Calculated properties

According to DFT-r2SCAN, an In atom (bonded to 5 O; 3.59 Å from the defect) at interstitial H (charge -1; as H on metal; nearest metals In at 1.9 Å, In at 1.9 Å, Ga at 3.2 Å, Ga at 3.3 Å and Ga at 3.3 Å) in non-crystalline In–Ga–Zn oxide with [In]:[Ga]:[Zn] = 3:1:1 (remark: not checked against measurements; a learned potential made the glass; usually not the lowest form at this charge; without the cell's charged background, about 0.2 eV higher per unit of positive charge; with the core hole its sign may differ) has an initial-state contribution to the In 1s binding energy shift from the average over In atoms in the defect-free film of 0.32 eV and an initial-state In 1s core-level binding energy shift relative to the same atom in the defect-free structure of 0.00 eV.

At the DFT-r2SCAN level, an In atom (bonded to 5 O; 2.68 Å from the defect) at interstitial H (charge -1; as a hydroxyl; nearest metals In at 2.6 Å, In at 2.7 Å, In at 2.7 Å, In at 2.8 Å and In at 2.9 Å) in non-crystalline In–Ga–Zn oxide with [In]:[Ga]:[Zn] = 2:3:1 (remark: not checked against measurements; a learned potential made the glass; it may ionize in a larger cell; metals trap two of the electrons, and in HSE06 such forms are almost never as stable as charge +1; includes a lasting rearrangement of the glass; without the cell's charged background, about 0.2 eV higher per unit of positive charge; with the core hole its sign may differ) shows an initial-state contribution to the In 1s binding energy shift from the average over In atoms in the defect-free film of -0.17 eV and an initial-state In 1s core-level binding energy shift relative to the same atom in the defect-free structure of 0.01 eV.

At the DFT-r2SCAN level, an In atom (bonded to 6 O; 2.67 Å from the defect) at interstitial H (charge -1; as a hydroxyl; nearest metals Ga at 2.6 Å, In at 2.7 Å, In at 2.7 Å, In at 2.8 Å and Ga at 3.0 Å) in amorphous In-Ga oxide (In:Ga = 2:1) (remark: not checked against measurements; a learned potential made the glass; it may ionize in a larger cell; metals trap two of the electrons, and in HSE06 such forms are almost never as stable as charge +1; without the cell's charged background, about 0.2 eV higher per unit of positive charge; with the core hole its sign may differ) shows an initial-state contribution to the In 1s binding energy shift from the average over In atoms in the defect-free film of 0.23 eV and an initial-state In 1s core-level binding energy shift relative to the same atom in the defect-free structure of 0.05 eV.

According to DFT-r2SCAN, an In atom (with a share of the trapped electrons; neighbours O at 2.13, 2.19, 2.23 and 2.29 Å; nearest metal In at 3.00 Å; 3.57 Å from the defect) at interstitial H (charge -1; as a hydroxyl; nearest metals Zn at 2.3 Å, Zn at 2.4 Å, Ga at 2.7 Å, Zn at 2.9 Å and Ga at 3.0 Å) in non-crystalline In–Ga–Zn oxide with [In]:[Ga]:[Zn] = 2:1:3 (remark: not checked against measurements; a learned potential made the glass; it may ionize in a larger cell; metals trap two of the electrons, and in HSE06 such forms are almost never as stable as charge +1; without the cell's charged background, about 0.2 eV higher per unit of positive charge; with the core hole its sign may differ) has an initial-state contribution to the In 1s binding energy shift from the average over In atoms in the defect-free film of 0.04 eV and an initial-state In 1s core-level binding energy shift relative to the same atom in the defect-free structure of -0.08 eV.

According to DFT-r2SCAN, an In atom (bonded to 6 O; 3.31 Å from the defect) at an O vacancy (charge +2; the missing O was bonded to 3 In; nearest metals In at 2.1 Å, In at 2.2 Å, In at 2.4 Å, Ga at 3.2 Å and In at 3.3 Å) in am-InGaZnO4 (remark: not checked against measurements; a learned potential made the glass; without the cell's charged background, about 0.2 eV higher per unit of positive charge; with the core hole its sign may differ) has an initial-state contribution to the In 1s binding energy shift from the average over In atoms in the defect-free film of 0.22 eV and an initial-state In 1s core-level binding energy shift relative to the same atom in the defect-free structure of -0.01 eV.

According to DFT-r2SCAN, an In atom (bonded to 5 O; to 6 O without the defect; 2.43 Å from the defect) at an O vacancy (charge +2; the missing O was bonded to 2 In and 2 Zn; nearest metals Zn at 2.1 Å, Zn at 2.3 Å, In at 2.4 Å, In at 2.4 Å and Zn at 2.8 Å) in amorphous oxide of In and Zn in the atomic ratio 1:2 (remark: not checked against measurements; a learned potential made the glass; includes a lasting rearrangement of the glass; without the cell's charged background, about 0.2 eV higher per unit of positive charge; with the core hole its sign may differ) has an initial-state contribution to the In 1s binding energy shift from the average over In atoms in the defect-free film of 0.09 eV and an initial-state In 1s core-level binding energy shift relative to the same atom in the defect-free structure of 0.11 eV.

At the DFT-r2SCAN level, an In atom (with a share of the trapped electrons; neighbours O at 2.16, 2.18, 2.19, 2.25 and 2.53 Å; nearest metal In at 2.85 Å; 3.92 Å from the defect) at interstitial H (charge -1; as a hydroxyl; nearest metals In at 2.6 Å, In at 2.7 Å, In at 2.8 Å, In at 3.5 Å and In at 3.6 Å) in am-In2O3 (remark: not checked against measurements; a learned potential made the glass; the structure isn't a minimum in HSE06; it may ionize in a larger cell; metals trap two of the electrons, and in HSE06 such forms are almost never as stable as charge +1; includes a lasting rearrangement of the glass; without the cell's charged background, about 0.2 eV higher per unit of positive charge; with the core hole its sign may differ) shows an initial-state contribution to the In 1s binding energy shift from the average over In atoms in the defect-free film of 0.49 eV and an initial-state In 1s core-level binding energy shift relative to the same atom in the defect-free structure of 0.50 eV.

At the DFT-r2SCAN level, an In atom (bonded to 5 O; 3.52 Å from the defect) at an O vacancy (charge 0; the missing O was bonded to 3 In; nearest metals In at 1.3 Å, In at 1.7 Å, In at 3.4 Å, Zn at 3.5 Å and In at 3.5 Å) in amorphous oxide of In and Zn in the atomic ratio 2:1 (remark: not checked against measurements; a learned potential made the glass; the structure isn't a minimum in HSE06; it may ionize in a larger cell; includes a lasting rearrangement of the glass; with the core hole its sign may differ) shows an initial-state contribution to the In 1s binding energy shift from the average over In atoms in the defect-free film of 0.07 eV and an initial-state In 1s core-level binding energy shift relative to the same atom in the defect-free structure of -0.13 eV.